First-principles data

| formula | symmetry | case | theory | remark | result |
|---|---|---|---|---|---|
| ordered Na<sub>0.5</sub>Li<sub>0.5</sub>NbO<sub>3</sub> | R3 | at 8 GPa | PBEsol | doubtful | maximum distance from Li to its first-shell neighbors 2.185 Å |
| ordered Rb<sub>0.5</sub>Li<sub>0.5</sub>F | C2/c | +1.6% uniaxial strain along [100] | PBEsol | - | maximum distance from Li to its first-shell neighbors 1.879 Å; mean ε<sub>trans</sub> -0.414 % |
| ordered LiTa<sub>0.5</sub>Nb<sub>0.5</sub>O<sub>3</sub> | C2 | -1% biaxial strain in the (100) plane | r²SCAN | - | maximum distance from Li to its first-shell neighbors 2.085 Å; strain along the (100) plane normal 0.128 % |
| Li4AgF5 | C2/m | -0.75% biaxial strain in the (001) plane | PBEsol | - | maximum distance from Li to its first-shell neighbors 2.110 Å; strain along the (001) plane normal 0.785 % |
| CdLi<sub>3</sub>Na<sub>3</sub>Br<sub>8</sub> | C2/m | -1.5% biaxial strain in the (100) plane | PBEsol | - | maximum distance from Li to its first-shell neighbors 2.848 Å; strain along the (100) plane normal 1.133 % |
| VLiNaO<sub>2</sub> | Cm | +0.75% uniaxial strain along [010] | PBE | - | maximum distance from Li to its first-shell neighbors 1.988 Å; mean ε<sub>trans</sub> -0.118 % |
| Li4Cl3Br | C2/m | -1.2% biaxial strain in the (010) plane | PBEsol | - | maximum distance from Li to its first-shell neighbors 2.640 Å; strain along the (010) plane normal 0.704 % |
| Li<sub>6</sub>F<sub>5</sub>Br | P2/m | at 2 GPa | PBE | - | maximum distance from Li to its first-shell neighbors 2.287 Å; volume strain ε<sub>V</sub> -4.859 % |
| MnLiO<sub>2</sub> | P2/c | at 6 GPa | PBE | - | maximum distance from Li to its first-shell neighbors 2.262 Å; volume strain ε<sub>V</sub> -5.574 % |
| Sn<sub>2</sub>Ag<sub>3</sub>Li<sub>3</sub> | Pmm2 | +2% biaxial strain in the (001) plane | PBEsol | - | maximum distance from Li to its first-shell neighbors 3.058 Å; strain along the (001) plane normal -1.696 % |
| Li4Mg | C2/m | -1.5% biaxial strain in the (001) plane | PBEsol | - | maximum distance from Li to its first-shell neighbors 3.710 Å; strain along the (001) plane normal 1.018 % |
| LiInSeTe | I212121 | -0.75% biaxial strain in the (001) plane | PBE | - | maximum distance from Li to its first-shell neighbors 2.765 Å; strain along the (001) plane normal 0.861 % |
| TaLi<sub>3</sub>O<sub>4</sub> | Pmn2<sub>1</sub> | - | r²SCAN | - | maximum distance from Li to its first-shell neighbors 2.056 Å |
| FeAgLiTe<sub>2</sub> | C2/m | at 3 GPa | PBEsol | not the ground state | maximum distance from Li to its first-shell neighbors 2.645 Å; volume strain ε<sub>V</sub> -6.781 % |
| LiC | Immm | - | PBE | - | maximum distance from Li to its first-shell neighbors 2.556 Å |
| RhCoLi<sub>2</sub>O<sub>4</sub> | C2/m | -0.5% biaxial strain in the (100) plane | PBE | - | maximum distance from Li to its first-shell neighbors 2.270 Å; strain along the (100) plane normal 0.349 % |
| VLiCs<sub>2</sub>O<sub>4</sub> | Cmc2<sub>1</sub> | -1% biaxial strain in the (001) plane | PBEsol | - | maximum distance from Li to its first-shell neighbors 2.048 Å; strain along the (001) plane normal 0.563 % |
| Hf<sub>2</sub>Li<sub>6</sub>O<sub>7</sub> | C2/c | -3% biaxial strain in the (001) plane | PBE | - | maximum distance from Li to its first-shell neighbors 2.466 Å; strain along the (001) plane normal 1.617 % |
| Li<sub>3</sub>AlAs<sub>2</sub>Mo<sub>2</sub>O<sub>14</sub> | P-1 | -2.4% uniaxial strain along [001] | PBE | - | maximum distance from Li to its first-shell neighbors 2.255 Å; mean ε<sub>trans</sub> 0.523 % |
| LiNbO3 | P21/c | -0.75% uniaxial strain along [100] | PBEsol | - | maximum distance from Li to its first-shell neighbors 2.250 Å; mean ε<sub>trans</sub> 0.177 % |
| Sr<sub>2</sub>LiGe<sub>3</sub> | Pnnm | - | PBEsol | - | maximum distance from Li to its first-shell neighbors 2.900 Å |
| m-ZrLi<sub>2</sub>O<sub>3</sub> | - | +3% biaxial strain in the (001) plane | PBE | - | maximum distance from Li to its first-shell neighbors 2.540 Å; strain along the (001) plane normal -1.261 % |
| ordered Rb<sub>0.5</sub>Li<sub>0.5</sub>TaO<sub>3</sub> | Amm2 | -2% biaxial strain in the (001) plane | PBE | - | maximum distance from Li to its first-shell neighbors 1.927 Å; strain along the (001) plane normal 1.754 % |
| LiGaO2 | Pna21 | +0.5% biaxial strain in the (010) plane | PBE | - | maximum distance from Li to its first-shell neighbors 2.017 Å; strain along the (010) plane normal -0.399 % |
| NaLiTaNbO6 | R3 | -2.4% biaxial strain in the (0001) plane | PBE | doubtful | maximum distance from Li to its first-shell neighbors 2.231 Å |
| Li<sub>4</sub>TeO<sub>5</sub> | P-1 | -4.5% biaxial strain in the (010) plane | PBEsol | doubtful: the result may have an error that comes from the set-up or the analysis | maximum distance from Li to its first-shell neighbors 2.629 Å |
| TaAlLi<sub>4</sub>O<sub>6</sub> | Amm2 | -3% biaxial strain in the (100) plane | PBEsol | - | maximum distance from Li to its first-shell neighbors 2.079 Å; strain along the (100) plane normal 1.755 % |
| BiLi<sub>2</sub>AsF<sub>12</sub> | P-1 | +0.5% uniaxial strain along [001] | PBE | - | maximum distance from Li to its first-shell neighbors 2.139 Å; mean ε<sub>trans</sub> -0.060 % |
| TaAlLiP<sub>3</sub> | Ama2 | - | PBEsol | - | maximum distance from Li to its first-shell neighbors 2.569 Å |
| NiCo<sub>2</sub>Li<sub>3</sub>O<sub>6</sub> | C2/m | -0.8% biaxial strain in the (001) plane | PBEsol | - | maximum distance from Li to its first-shell neighbors 2.172 Å; strain along the (001) plane normal 0.663 % |
| Sc<sub>3</sub>LiNa<sub>2</sub>S<sub>6</sub> | P2/m | at 5 GPa | PBE | - | maximum distance from Li to its first-shell neighbors 2.543 Å; volume strain ε<sub>V</sub> -6.081 % |
| Li<sub>3</sub>Te<sub>4</sub>TaO<sub>12</sub> | P1 | -0.75% biaxial strain in the (001) plane | PBE | - | maximum distance from Li to its first-shell neighbors 2.067 Å; strain along the (001) plane normal 0.487 % |